Simulation summary

With harmonic transition-state theory on r2SCAN+rVV10//rev-vdW-DF2, we obtain for the reaction Si3H8* → SiH3SiHSiH3* + H* on Si-terminated Mo3Si(110) precovered with 17.0 O per nm² (1.35 nm² cell) (remark: the same calculation in rev-vdW-DF2 missed its lab check on clean surfaces' barriers; the surface itself rearranges; the layer rearranges into a lower form than its reference; an adsorbed state may be short-lived; it may split as it lands; the layer has a lower arrangement that the search missed; the saddle has no imaginary mode on a rigid slab; counts from the reactant's rearranged layer; the top may be too high, as its layer is in a higher form than the reactant's; the search may have missed a lower arrangement of the layer; may include a further rebuilding of the surface; may be too fast, as any rise to the separated fragments isn't counted) a log10 kf(200 °C) in s⁻¹ of -1.9, a log10 kf(300 °C) in s⁻¹ of 0.5 and a log10 kf(400 °C) in s⁻¹ of 2.3. Calculations on the decomposition of CoCl2* to CoCl* + Cl* over Al/Co-terminated CoAl(110) in the presence of coadsorbed CH3CH(CH2)CH3 (3.3 nm⁻²) (A = 0.91 nm²) with harmonic transition-state theory on rev-vdW-DF2 (remark: this method missed its lab check on clean surfaces' barriers; the saddle has no imaginary mode on a rigid slab; the barrier may be too low, as DFT didn't follow the whole path) yield a log10 kf(200 °C) in s⁻¹ of 10.1, a log10 kf(300 °C) in s⁻¹ of 10.5, a log10 kf(400 °C) in s⁻¹ of 10.8, a log10 kb (s⁻¹ per site, unit coverages) at 300 °C of 1.3 and a log₁₀ of the reaction probability per gas-surface collision at 300 °C, without blocking by the layer of 0.0. Calculations on the reaction Cu(dmap)2* → Cu(CH3N(CH3)CH2CH(CH2)O)(dmap)* + H* on Al-terminated θ-CuAl2(001) precovered with 21.9 Cu per nm² (1.83 nm² cell, dmap: 1-dimethylamino-2-propoxide) with harmonic transition-state theory on rev-vdW-DF2 (remark: this method missed its lab check on clean surfaces' barriers; the surface itself rearranges; a bond is so stretched that an adsorbate may be little more than its pieces; the layer has a lower arrangement that the search missed; the layer is metastable; may be too fast, as any rise to the separated fragments isn't counted) yield a log10 kf(200 °C) in s⁻¹ of -4.5, a log10 kf(300 °C) in s⁻¹ of -1.5 and a log10 kf(400 °C) in s⁻¹ of 0.6. With harmonic transition-state theory on rev-vdW-DF2, we obtain for the dissociation of adsorbed CH2NC(CH3)NCH into adsorbed CHNC(CH3)NCH and H on the Al/Ru-terminated RuAl(110) surface (remark: this method missed its lab check on barriers) a log10 kf(200 °C) in s⁻¹ of 12.2, a log10 kf(300 °C) in s⁻¹ of 12.4, a log10 kf(400 °C) in s⁻¹ of 12.6 and a log10 kb (s⁻¹ per site, unit coverages) at 300 °C of 8.3.